Compound & Symmetry & System & Method & Result \\
\hline
RbAuCl$_2$ & I4/mcm & - & r2SCAN+rVV10 & atomic volume 28.8 Å³/atom \\
Na$_3$Li$_3$B$_2$N$_4$ & P$\bar{4}$ & no spin & r²SCAN & volumetric mass density 2.02 g/cm³; atomisation energy per atom 4.05 eV/atom \\
La$_2$UBi$_3$ & C2/m & - & GGA-PBE & atomic volume 35.4 Å³/atom \\
TcH & P63/mmc & - & r²SCAN & G-modulus 221 GPa; tensile modulus 536 GPa \\